Formula	Symmetry	Theory	Formation energy [eV/atom]
TiMn<sub>6</sub>O<sub>12</sub>	P-1, #2	r²SCAN+U	-2.08
KW<sub>6</sub>O<sub>22</sub>P<sub>2</sub>	Pm, #6	r²SCAN+U	-2.30
Na5H7S4O18	P-1	DFT (r2SCAN)	-1.59
AuCsC<sub>2</sub>	P4/mmm, #123	DFT (r2SCAN)	0.12